First-principles data

Zn5Co2La (No. 71)
functional: r2SCAN meta-GGA
interband ε2 at 3 eV: 10
interband ε2 at 5 eV: 7.0

AlCrY2C (No. 123)
functional: r2SCAN meta-GGA
interband ε2 at 0.5 eV: 25
interband ε2 at 0.75 eV: 19
interband ε2 at 1 eV: 26
interband ε2 at 1.25 eV: 20
interband ε2 at 1.5 eV: 18
interband ε2 at 2 eV: 20

AuPtZrMg (No. 216)
functional: r2SCAN meta-GGA
interband ε2 at 0.5 eV: 92
interband ε2 at 0.75 eV: 38
interband ε2 at 1 eV: 18
interband ε2 at 1.25 eV: 12
interband ε2 at 1.5 eV: 8.2
interband ε2 at 2 eV: 8.5

TaNbSe (P4/nmm)
functional: r2SCAN+rVV10
interband ε2 at 3 eV: 12
interband ε2 at 5 eV: 11

Pd8Y (No. 139)
functional: r2SCAN meta-GGA
interband ε2 at 3 eV: 13
interband ε2 at 5 eV: 6.5

Hf3CeN4 (No. 166)
functional: r2SCAN meta-GGA
interband ε2 at 0.5 eV: 105
interband ε2 at 0.75 eV: 33
interband ε2 at 1 eV: 24
interband ε2 at 1.25 eV: 17
interband ε2 at 1.5 eV: 17
interband ε2 at 2 eV: 8.3

Sn2CaSb2 (No. 166)
functional: r2SCAN+rVV10
interband ε2 at 0.5 eV: 6.2
interband ε2 at 0.75 eV: 12
interband ε2 at 1 eV: 14
interband ε2 at 1.25 eV: 14
interband ε2 at 1.5 eV: 18
interband ε2 at 2 eV: 25

Au2Ag4Sr (No. 65)
functional: r2SCAN meta-GGA
interband ε2 at 0.5 eV: 71
interband ε2 at 0.75 eV: 32
interband ε2 at 1 eV: 17
interband ε2 at 1.25 eV: 14
interband ε2 at 1.5 eV: 17
interband ε2 at 2 eV: 11